First-principles data

We ran hybrid DFT (HSE06) on a Zn-site vacancy in IGZO (InGaZnO₄) (P2/m) (Ga and Zn ordered in rows, charge +1, spin 1/2, about C1 symmetry, nucleus: Zn with 5 O at 1.95 to 2.21 Å, 2.87 Å from the atom with the most spin) (remark: the state is in doubt; the isotropic part lacks core polarization) and found that its ⁶⁷Zn A-tensor principal value closest to zero is -1.32 MHz, its middle ⁶⁷Zn A-tensor principal value (ordered by magnitude) is 2.71 MHz and its largest-magnitude principal value of the ⁶⁷Zn hyperfine tensor is -2.73 MHz.

When the gas-phase dissociation GeCl2(PMe3) → GeCl(PMe3) + Cl is calculated with ωB97M-V//ωB97X-D3(BJ) (remark: not checked against measurements), the dissociation energy at 0 K is 4.01 eV.

We ran HSE06-D3(BJ)//r2SCAN+rVV10 on the reaction Ge-H* + GeH4 → Ge-GeH3* + H2 on H-passivated Ge(100)-2×1 with each dimer atom bonded to one H (1.28 nm² supercell) (remark: r2SCAN+rVV10 missed its lab check on barriers; other bonds change too) and found that its ΔE‡ (from the adsorbed state) is 1.86 eV and its transition-state energy referenced to the reactants at infinite separation is 1.54 eV.

When H_i in a-In-Ga-Zn-O (In:Ga:Zn = 2:3:1) (S6 (174-atom structural model)) is calculated with HISS + transition-state theory with r2SCAN prefactors (remark: a learned potential made the glass; the activation energy is too high, to judge by measurements), the defect diffusivity at 100 °C in charge state +1, as log10(D in cm²/s) is -21.2, the defect diffusivity at 200 °C in charge state +1, as log10(D in cm²/s) is -17.1, the defect diffusivity at 300 °C in charge state +1, as log10(D in cm²/s) is -14.4 and the defect diffusivity at 400 °C in charge state +1, as log10(D in cm²/s) is -12.5.